formula	space group	system	functional	remark	result
NbAg2	Cmme, no. 67	(001) face, slab: large	RPBE	-	adsorption energy of O by RPBE 1.88 eV
PrNiSb2	P4/nmm	(101) surface	RPBE	-	adsorption energy of O by RPBE -0.79 eV
YPd6Sn	Fm-3m, no. 225	(111) face	RPBE	relaxed again to a volume 11% larger than its try's	adsorption energy of O by RPBE 0.36 eV; adsorption energy of CO by RPBE -1.40 eV; adsorption energy of O less that of CO by RPBE 1.77 eV
Ti5Nb4Pt6B18	R-3m, no. 166	(0001) face	RPBE	-	adsorption energy of O by RPBE 1.26 eV
Pt8AlSnGe6	Pm, no. 6	(011) face, slab: large	RPBE	-	adsorption energy of O by RPBE 0.56 eV; adsorption energy of CO by RPBE -0.72 eV; adsorption energy of O less that of CO by RPBE 1.29 eV
ScNb3S6	P6322, no. 182	(0001) face	RPBE	-	adsorption energy of O by RPBE -0.50 eV; adsorption energy of CO by RPBE -0.78 eV; adsorption energy of O less that of CO by RPBE 0.28 eV
Pt15Hg2Pb4Bi8Te2	R-3m, no. 166	(0001) face	RPBE	-	adsorption energy of O by RPBE 1.85 eV; adsorption energy of OOH by RPBE 3.90 eV; adsorption energy of O less that of OOH by RPBE -2.05 eV
Li6Rh4Pt8Ge3Si3	P-3m1, no. 164	(0001) face	RPBE	-	adsorption energy of O by RPBE -0.38 eV; adsorption energy of CO by RPBE -2.01 eV; adsorption energy of O less that of CO by RPBE 1.63 eV
CoMn2Rh3O8	R-3m, no. 166	(0001) face	RPBE	-	adsorption energy of O by RPBE 1.23 eV; adsorption energy of CO by RPBE -0.93 eV; adsorption energy of O less that of CO by RPBE 2.15 eV
Ni6Cu12O	P21/m	(001) surface, slab: large	RPBE	-	adsorption energy of O by RPBE 1.22 eV; adsorption energy of OH by RPBE 0.41 eV; adsorption energy of O less that of OH by RPBE 0.81 eV
VCo2B4	Immm, no. 71	(010) face	RPBE	-	adsorption energy of O by RPBE 0.32 eV; adsorption energy of CO by RPBE -1.25 eV; adsorption energy of O less that of CO by RPBE 1.58 eV
PrNiIn	P-62m	(11-21) surface	RPBE	-	adsorption energy of O by RPBE -1.37 eV; adsorption energy of N by RPBE -0.61 eV; adsorption energy of N less that of O by RPBE 0.77 eV